Simulation summary

At the r²SCAN+U+rVV10 level, KZnMnBr5 (C2/c) shows an average manganese spin moment with its induced spin polarisation included of 5 μB.

According to r2SCAN, Zr2TiZn2 (Cmmm) has an average titanium spin moment with its induced spin polarisation included of 1.97 μB.

According to r2SCAN, MgTi2In2 (P4/mbm) (remark: With all its spins parallel, the crystal lies 54 meV per spin above this order in r2SCAN, which is far less than in the model. So its spins don't follow the model, and none of these values can be relied on) has an average titanium spin moment with its induced spin polarisation included of 1.37 μB.

According to r2SCAN, MgTi2FeIr2Al2 (P-4m2) has an average iron spin moment with its induced spin polarisation included of 1.86 μB.